DFT results

When CaNi (Pnma) is calculated with r²SCAN, the minimum Ni–Ni interatomic distance is 2.23 angstrom and the Ca–Ni nearest-neighbor distance is 2.86 angstrom.
When Cs2NbO4H (Cmc21) is calculated with r²SCAN, the ΔE_hull is 50 meV per atom, the E_coh per atom is 4.89 eV atom⁻¹ and the density is 3.63 g/cm3.
We ran r²SCAN on Sc5TiAg4 (P4/mmm, no. 123) and found that its occupation n_3d per Sc atom is 1.9, its mean energy of the filled scandium 3d states measured from the Fermi level is -1.49 eV, its occupation n_3d per Ti atom is 2.9, its mean energy of the filled titanium 3d states measured from the Fermi level is -0.81 eV, its occupation n_4d per Ag atom is 9.7 and its mean energy of the filled silver 4d states measured from the Fermi level is -5.35 eV.
When Ti4FeIr3 (I4/mmm, no. 139) is calculated with r²SCAN, the V_zz(Ti) is 0.62 ×10²¹ V/m², the η of the EFG at Ti is 0.76, the magnitude of the Ti quadrupole coupling constant is 3.70 MHz, the highest Ti NQR frequency is 0.744 MHz, the V_zz(Fe) is -1.58 ×10²¹ V/m² and the η of the EFG at Fe is 0.06.